First-principles data

ordered Hf₀.₅Zr₀.₅Mn₂ (F-43m, no. 216) was studied in PBEsol+SOC, where its magnetic moment equals 0.45 μB per atom. Within MS0, Rb2LiIrO6 (Fm-3m) is found to have a volume of 14.0 Å³ per atom.